First-principles data

At the rev-vdW-DF2//r2SCAN+rVV10 level, the etch step Cl2(g) → Cl (on a further Ge) + Cl (on a further Ge), with the surface's Ge-Ge and Ge-Ge parted, and Ge-F formed (the first reaction of Cl2 near the Ge-Ge back bond of (*Ge)GeF3; once the site has reacted with 2 F2) on Ge(111):F with one F per top Ge (1.25 nm² cell) (remark: not checked against measurements; a ligand bridges two atoms, which the equation doesn't show; an adsorbed atom starts beneath the surface) shows a reaction energy (from the separated reactants to the product) of -1.29 eV.